Formula & Symmetry & Theory & Remark & Result \\
\hline
MgIrGa4 & C2/m & r²SCAN & - & avg. Bader charge (Mg) 1.60 e; avg. Bader charge (Ir) -1.63 e; avg. Bader charge (Ga) 0.01 e \\
FeB-type hafnium monoboride & - & r²SCAN & - & compression modulus 204 GPa \\
Na2Mn2OSe2 & #139 & r²SCAN & - & computed minimum direct band gap 1.95 eV \\
KTbO2 & #166 & r²SCAN & - & size of the O NMR quadrupolar coupling CQ 0.233 MHz; highest-frequency O NQR line 0.070 MHz \\
NiPtAl & #107 & r²SCAN & - & real part ε1 of the complex permittivity for 633 nm light -4.1; ε2 at 633 nm 12 \\
GdRe4Si2 & #58 & r²SCAN & metallic, and in good metals electrons carry most of the heat & Pugh ratio (K/G) 2.23; longitudinal wave velocity 5.32 km/s; transverse sound velocity 2.82 km/s; mean sound speed 3.15 km/s; Debye temp. 372 K; minimum lattice contribution to the thermal conductivity 0.96 W/(m K) \\
PdCu2Ga3 & #26 & r²SCAN & - & rigidity modulus 46.1 GPa; E-modulus 122 GPa; Poisson ratio 0.32; ρ_calc 8.64 g/cm³; modulus of hydrostatic compression 108 GPa; universal anisotropic index 1.1 \\
ZrIrSn & P-62c & r²SCAN & - & avg. Im ε_inter for λ from 800 to 2500 nm 21 \\